First-principles data

1. LaYAl2 (Fm-3m), Y_La[0] center, 32-atom host supercell: r2SCAN average outward displacement of the defect's nearest neighbors -0.078 Å, largest displacement of a host atom 0.078 Å
2. (10-10)-oriented Sc3ZnAl3Ge2 surface (P-62m), t_film = 11.7 Å: HSE06 (remark: doubtful: it includes the strain energy of another functional's geometry) surface energy γ 1.2 J/m^2
3. Ge3Si5C6 (Cm), neutral Si-on-Ge antisite (next to 2 C), 42-atom cell, from the pure elements: r2SCAN ΔE_f -0.5 eV
4. Mg8PSe7 (Imma), intermediate pair configuration: SCAN+rVV10 net spin magnetic moment per cell 2 μB, largest single-site spin moment (m_max) 0.326 μB
5. ZnMoO4 (P2/c), Sn substituting for Mo, 1 in 4: WC (remark: doubtful: it includes the strain energy of another functional's geometry) substitution energy E_sub 6.4 eV
6. Y3Rh2ZnAu2 (Ama2): PET-OMAD-S (machine-learned potential) ΔE_f -0.8 eV per atom
7. TaFeB4 (P6/mmm): r2SCAN-L density of electronic states g(E) within roughly 0.2 eV on either side of the Fermi level 0.355 states/eV per atom
8. ZnCrPO5 (P-1), neutral O vacancy (site 1 of 3), 32-atom cell: PBEsol net spin magnetic moment per cell 0.000 μB, largest single-site spin moment (m_max) 2.456 μB
9. CaRhP (P2_13), S_P center, 1/8 substitution: HSE06 density of electronic states g(E) within roughly 0.4 eV on either side of the Fermi level 0.224 states/eV per atom
10. (0 0 1)-oriented NaCl-type plutonium antimonide surface, t_film = 12.3 Å: HSE06 (remark: doubtful: it includes the strain energy of another functional's geometry) surface energy γ -0.4 J/m^2
11. (11-20)-oriented Sc2BiSe surface (R3m), t_film = 7.8 Å: PBEsol surface energy γ 0.9 J/m^2
12. FePd8Cu2 (C2/m): r2SCAN mean Cu–neighbor distance (12 nearest neighbors) 2.702 Å